Calculated properties

SevenNet-0 (machine-learned potential) predicts that BiAuAgK4Sb (space group Cm, #8) has a lowest optical phonon at the zone centre (negative if imaginary) of 31.31 cm⁻¹.